## fluorinated alpha-Al2O3 (0001) with 15.3 bridge-bonded F/nm², recoil ejection of O from the surface, recoil of an O lying 2.07 Å below the topmost atom (4 O-Al bonds to the surface) at 50° to the outward normal, random open azimuth, 1.37 nm² supercell at 0 K
r²SCAN results
mean O–Al anchoring bond length, pre-kick: 1.91 Å
initial Bader charge of the O recoil atom: -1.66 e
average Bader charge on the bonded Al neighbours prior to recoil: 2.52 e